Computed values

Calculations on 2H-moly disulfide (#194) with G₀W₀@r²SCAN (with r²SCAN's spin-orbit coupling added) yield a calculated G0W0+SOC direct band gap of 2.02 eV and a calculated energy of the minimum direct gap above Eg in G₀W₀ with SO coupling of 0.62 eV.
Calculations on trigonal Ba2 Cs6 Pd1 (#164) with r²SCAN+rVV10 yield a plasma frequency for light polarized along a of 2.79 eV, a plasma energy along the b direction of 2.79 eV, an intraband plasma frequency for c-axis polarisation of 0.79 eV and a largest principal plasma frequency of 2.79 eV.